First-principles data

substitutional Mo on the Rh site at the Σ3 (112)[1-10] symmetric tilt grain boundary of CsCl-type RhAl, area per solute atom of 0.87 nm² | RPBE (remark: not checked against measurements) | segregation energy from a substitutional site in bulk RhAl (negative if bound) (most stable site): -0.22 eV
RhAl(110)/O-terminated α-quartz SiO2(0001) coincidence interface with Si substituted on Al sites, 1.25 nm² of interface per solute atom, surface cell ratio 10:6, relative rotation 0°, residual SiO2 strain 0.9% / -1.1% | r²SCAN (remark: not checked against measurements; an idealized interface, with no sites tried inside the SiO2; the partner has distorted) | segregation energy from a substitutional site in bulk RhAl (negative if bound) (most stable site): -0.85 eV